First-principles data

Task: estimate the PBEsol+DMFT result for Zr3MnAl3Si2 (P-62m).
Answer: maximum dynamically screened moment of a d shell in the paramagnetic state 0.483 Bohr magnetons, maximum instantaneous local moment of a d shell 2.013 Bohr magnetons and mass enhancement m*/m 1.169

Q: What does PBEsol+DMFT give for tetragonal Pb2TcO4 (I4/mmm, No. 139)?
A: The maximum dynamically screened moment of a d shell in the paramagnetic state is 1.273 Bohr magnetons, the maximum instantaneous local moment of a d shell is 2.085 Bohr magnetons and the mass enhancement m*/m is 2.748.

Q: What does PBEsol+DMFT give for tetragonal Rh5Fe (P4/mmm, No. 123) (external pressure of 10 GPa) (remark: not the ground state)?
A: The maximum dynamically screened moment of a d shell in the paramagnetic state is 1.721 Bohr magnetons, the maximum instantaneous local moment of a d shell is 2.396 Bohr magnetons and the mass enhancement m*/m is 2.058.

Task: estimate the PBEsol+DMFT result for trigonal Co2Ga2Se5 (P-3m1, No. 164) (external pressure of 4.5 GPa).
Answer: maximum dynamically screened moment of a d shell in the paramagnetic state 0.856 Bohr magnetons, maximum instantaneous local moment of a d shell 1.546 Bohr magnetons and mass enhancement m*/m 3.184

Task: estimate the PBEsol+DMFT result for rhombohedral HfZrNbN2 (R3m, No. 160).
Answer: maximum dynamically screened moment of a d shell in the paramagnetic state 0.069 Bohr magnetons, maximum instantaneous local moment of a d shell 1.681 Bohr magnetons and mass enhancement m*/m 1.048

Task: estimate the PBEsol+DMFT result for hexagonal Cu2VGaO4 (P-6m2, No. 187) (same cell size and shape as Cu2AlGaO4).
Answer: maximum dynamically screened moment of a d shell in the paramagnetic state 1.731 Bohr magnetons, maximum instantaneous local moment of a d shell 2.110 Bohr magnetons and mass enhancement m*/m 4.592

Task: estimate the PBEsol+DMFT result for tetragonal MgRh4Al3 (P4/mmm, No. 123).
Answer: maximum dynamically screened moment of a d shell in the paramagnetic state 0.000 Bohr magnetons, maximum instantaneous local moment of a d shell 1.092 Bohr magnetons and mass enhancement m*/m 1.078

Q: What does PBEsol+DMFT give for rhombohedral Co3PtCu (R3m, No. 160)?
A: The maximum dynamically screened moment of a d shell in the paramagnetic state is 1.360 Bohr magnetons, the maximum instantaneous local moment of a d shell is 1.799 Bohr magnetons and the mass enhancement m*/m is 3.265.

Task: estimate the PBEsol+DMFT result for tetragonal Re4Fe2PdNi3 (P4mm, No. 99).
Answer: maximum dynamically screened moment of a d shell in the paramagnetic state 1.646 Bohr magnetons and maximum instantaneous local moment of a d shell 2.208 Bohr magnetons

Q: What does PBEsol+DMFT give for trigonal RbCrVCl6 (P-31c, No. 163) (under biaxial strain of +1.5% in the (0001) plane, other dimensions fixed)?
A: The maximum dynamically screened moment of a d shell in the paramagnetic state is 3.004 Bohr magnetons and the maximum instantaneous local moment of a d shell is 3.127 Bohr magnetons.

Q: What does PBEsol+DMFT give for monoclinic CrV3P4 (Pm, No. 6)?
A: The maximum dynamically screened moment of a d shell in the paramagnetic state is 0.354 Bohr magnetons, the maximum instantaneous local moment of a d shell is 1.985 Bohr magnetons and the mass enhancement m*/m is 1.331.

Task: estimate the PBEsol+DMFT result for rhombohedral FeCo (R-3m, No. 166).
Answer: maximum dynamically screened moment of a d shell in the paramagnetic state 1.314 Bohr magnetons, maximum instantaneous local moment of a d shell 2.180 Bohr magnetons and mass enhancement m*/m 2.428

Task: estimate the PBEsol+DMFT result for orthorhombic WMn2B4 (Immm, No. 71) (+1.5% isotropic strain within the (010) plane).
Answer: maximum dynamically screened moment of a d shell in the paramagnetic state 1.361 Bohr magnetons and maximum instantaneous local moment of a d shell 2.265 Bohr magnetons

Q: What does PBEsol+DMFT give for MnFeCo4Ga2 (R3m) (R3m order with 50% unlike pairs)?
A: The maximum dynamically screened moment of a d shell in the paramagnetic state is 3.378 Bohr magnetons and the maximum instantaneous local moment of a d shell is 3.573 Bohr magnetons.

Q: What does PBEsol+DMFT give for orthorhombic Lu2CuN3 (Immm, No. 71) (same cell size and shape as La2CuN3)?
A: The maximum dynamically screened moment of a d shell in the paramagnetic state is 0.007 Bohr magnetons, the maximum instantaneous local moment of a d shell is 0.522 Bohr magnetons and the mass enhancement m*/m is 1.001.

Q: What does PBEsol+DMFT give for trigonal W2VSnTe8 (P3m1, No. 156)?
A: The maximum dynamically screened moment of a d shell in the paramagnetic state is 1.182 Bohr magnetons, the maximum instantaneous local moment of a d shell is 2.242 Bohr magnetons and the mass enhancement m*/m is 1.454.